MgZr2Ga2 in P4/mbm by r2SCAN → nearest-neighbour Ga–Ga distance 2.47 Å, Zr–Ga nearest-neighbor distance 2.77 Å, Mg–Ga nearest-neighbor distance 2.81 Å
Sc7Pd2Te2 in Imm2 by r2SCAN → Sc–Pd nearest-neighbor distance 2.67 Å, Sc–Te nearest-neighbor distance 2.94 Å
tetragonal ScAg2 in I4/mmm, #139 by r2SCAN → nearest-neighbour Ag–Ag distance 2.91 Å, Sc–Ag nearest-neighbor distance 2.91 Å
La2YScS6 in P21/c by r2SCAN → Sc–S nearest-neighbor distance 2.55 Å, Y–S nearest-neighbor distance 2.69 Å, La–S nearest-neighbor distance 2.88 Å
Sr3Zn8 in Immm by r2SCAN → nearest-neighbour Zn–Zn distance 2.54 Å, Sr–Zn nearest-neighbor distance 3.35 Å
rhombohedral Ag6RhF8 in R-3m, #166 by r2SCAN → Rh–F nearest-neighbor distance 1.96 Å, Ag–F nearest-neighbor distance 2.38 Å
Ni5SnB in P4/mmm by r2SCAN → Ni–B nearest-neighbor distance 2.12 Å, Ni–Sn nearest-neighbor distance 2.51 Å
triclinic CsPuHCl6 in P1, #1 by r2SCAN+rVV10 → H–Cl nearest-neighbor distance 1.36 Å, Pu–Cl nearest-neighbor distance 2.53 Å, Cs–Cl nearest-neighbor distance 3.50 Å
orthorhombic Fr2CrSe2 in Ibam, #72 by r2SCAN+rVV10 → Cr–Se nearest-neighbor distance 2.53 Å, Fr–Se nearest-neighbor distance 3.70 Å
cubic NbMnCo4 in F-43m, #216 by r2SCAN → nearest-neighbour Co–Co distance 2.35 Å, Mn–Co nearest-neighbor distance 2.77 Å, Nb–Co nearest-neighbor distance 2.77 Å
tetragonal TiRu3Ga2 in P4/mmm, #123 by r2SCAN → Ru–Ga nearest-neighbor distance 2.61 Å, Ti–Ru nearest-neighbor distance 2.63 Å
monoclinic ordered K0.5Na0.5CoCl3 in C2/c, #15 by r2SCAN+U+rVV10 → Co–Cl nearest-neighbor distance 2.23 Å, Na–Cl nearest-neighbor distance 2.71 Å, K–Cl nearest-neighbor distance 3.03 Å
monoclinic SrLaN2 in C2/m, #12 by r2SCAN → nearest-neighbour N–N distance 1.34 Å, La–N nearest-neighbor distance 2.39 Å, Sr–N nearest-neighbor distance 2.62 Å
LaRuZn2 in C2/c by r2SCAN → nearest-neighbour Zn–Zn distance 2.49 Å, Ru–Zn nearest-neighbor distance 2.56 Å, La–Ru nearest-neighbor distance 2.61 Å
monoclinic LiSr2B5O10 in P21/m, #11 by r2SCAN → B–O nearest-neighbor distance 1.33 Å, Li–O nearest-neighbor distance 1.88 Å, Sr–O nearest-neighbor distance 2.53 Å
Cu4TeSe2S in I-4 by r2SCAN → Cu–S nearest-neighbor distance 2.23 Å, Cu–Se nearest-neighbor distance 2.36 Å, Cu–Te nearest-neighbor distance 2.53 Å
Al10Ge2O19 in Cmc21 by r2SCAN → Al–O nearest-neighbor distance 1.69 Å, Ge–O nearest-neighbor distance 1.72 Å
tetragonal In11S16 in P-4m2, #115 by r2SCAN → In–S nearest-neighbor distance 2.48 Å
rhombohedral BaSr2In9 in R-3m, #166 by r2SCAN → nearest-neighbour In–In distance 3.06 Å, Sr–In nearest-neighbor distance 3.61 Å, Ba–In nearest-neighbor distance 3.70 Å
EuLu2Se3 in P-3m1 by r2SCAN → Lu–Se nearest-neighbor distance 2.82 Å, Eu–Se nearest-neighbor distance 3.00 Å
monoclinic GdPuBr6 in C2, #5 by r2SCAN+rVV10 → Gd–Br nearest-neighbor distance 2.82 Å, Pu–Br nearest-neighbor distance 2.87 Å
Zr4Ru3Zn in Pmmm by r2SCAN → Zr–Ru nearest-neighbor distance 2.81 Å, Zr–Zn nearest-neighbor distance 2.83 Å
monoclinic Hf3Au2Zn4 in C2/m, #12 by r2SCAN → nearest-neighbour Zn–Zn distance 2.49 Å, Au–Zn nearest-neighbor distance 2.59 Å, Hf–Zn nearest-neighbor distance 2.88 Å
triclinic C18H18ClN3O4 in P1, #1 by r2SCAN+rVV10 → C–Cl nearest-neighbor distance 1.73 Å
Ru2WGa in P4/mmm by r2SCAN → Ru–Ga nearest-neighbor distance 2.59 Å, Ru–W nearest-neighbor distance 2.68 Å
orthorhombic LaErTe3 in Cmcm, #63 by r2SCAN+rVV10 → Er–Te nearest-neighbor distance 2.95 Å, La–Te nearest-neighbor distance 3.19 Å
tetragonal HfPt6Ag in P4/mmm, #123 by r2SCAN → Hf–Pt nearest-neighbor distance 2.80 Å, nearest-neighbour Pt–Pt distance 2.80 Å, Pt–Ag nearest-neighbor distance 2.82 Å
orthorhombic C3H7NO4 in Pna21, #33 by r2SCAN+rVV10 → H–O nearest-neighbor distance 0.98 Å, C–H nearest-neighbor distance 1.09 Å, O–N nearest-neighbor distance 1.22 Å
triclinic LaI4 in P-1, #2 by r2SCAN+rVV10 → nearest-neighbour I–I distance 2.86 Å, La–I nearest-neighbor distance 3.14 Å
monoclinic C13H16O3 in P21, #4 by r2SCAN+rVV10 → H–O nearest-neighbor distance 0.98 Å, C–H nearest-neighbor distance 1.08 Å, C–O nearest-neighbor distance 1.22 Å, nearest-neighbour C–C distance 1.39 Å
CaAgAl3 in I4mm by r2SCAN → Ag–Al nearest-neighbor distance 2.58 Å, Ca–Ag nearest-neighbor distance 3.21 Å
orthorhombic Yb2Au3In5 in Cmc21, #36 by r2SCAN → Au–In nearest-neighbor distance 2.76 Å, Yb–Au nearest-neighbor distance 3.03 Å